Simulation summary

Formula; Space group; Theory; Electron band mass [m_0]
RbCaSb; P4/nmm, no. 129; r2SCAN+rVV10; 0.68